Computed values

Cd3HgS4 in P-4m2, Sb substituting for S (next to 4 Cd), 1 in 16 | LDA (remark: doubtful) | cell spin magnetic moment 0.282 μ_B | largest local magnetic moment (spin contribution) 0.139 μ_B
Pb3S2Se in Immm, no. 71, (001) surface, 12.7 Å thin film | LDA | VBM depth below vacuum 4.74 eV
In2GaAs2Sb in Pm, no. 6 | WC (remark: doubtful: it includes the strain energy of another functional's geometry) | heat of formation -0.17 eV atom⁻¹
KCaBr3 in R-3, (11-20) surface, 7.6 Å film | WC | VBM depth below vacuum 6.66 eV
ZnNiGaO4 in Imma, Cd substituting for Zn, 1 in 4 | PBEsol | electronic density of states near the Fermi level (within about 0.4 eV) 0.274 states/eV per atom | spin polarization P close to the Fermi level 75.78 % | cell spin magnetic moment 3.943 μ_B | largest local magnetic moment (spin contribution) 0.775 μ_B
MgNi3 in P-4m2, neutral Mg-on-Ni antisite (16-fold site), 24-atom cell | HISS | electronic density of states near the Fermi level (within about 0.4 eV) 0.560 states/eV per atom
In4BiSb3O8 in R-3m, no. 166 | HSE06 (remark: doubtful) | electronic density of states near the Fermi level (within about 0.4 eV) 0.138 states/eV per atom
La5Ag2Sn in I4/mcm, no. 140, Y_La center (12-fold site), 1/20 substitution | PBEsol | ΔE_sub -0.03 eV
CuSnBiSe3 in P21/m, neutral Sn vacancy, 24-atom cell, from the pure elements | r2SCAN | E_f 0.39 eV
ordered Fe3Sn0.5Si0.5 in P4/mmm, no. 123, Cu_Fe center (8-fold site), 1/24 substitution | BEEF-vdW (remark: doubtful: it includes the strain energy of another functional's geometry) | ΔE_sub 0.74 eV
MgZnSe2 in Cm, neutral O interstitial, 24-atom cell | TASK | theoretical widest gap in the density of states around E_F 2.960 eV | theoretical HOMO-LUMO gap 2.960 eV
Hf3FePt12 in P4/mmm, no. 123, neutral V_Hf center (site 1 of 2), supercell of 32 atoms | PBEsol+DMFT | long-time d-shell moment in the paramagnet (maximum over sites) 3.093 μ_B | largest equal-time local magnetic moment of any d shell 3.196 μ_B
Sc2ZrAl5 in I4/mmm, (100) surface, 4.1 Å film | r2SCAN | average nearest-neighbour interatomic distance 2.833 Å | separation of the film's two opposite outermost atomic planes 2.752 Å | minimum interatomic distance 2.742 Å
HfCo2Ga in P63/mmc, no. 194 | LDA (remark: doubtful: it includes the strain energy of another functional's geometry) | heat of formation -0.45 eV atom⁻¹
Ga3Al2P4Sb in Cm, no. 8, (010) surface, 7.9 Å thin film | MS1 | electron affinity 4.04 eV
MnCoTe2 in P-4m2, sheet, 3 layers | rVV10 | electronic density of states near the Fermi level (within about 0.2 eV) 0.790 states/eV per atom | spin polarization P close to the Fermi level -1.45 %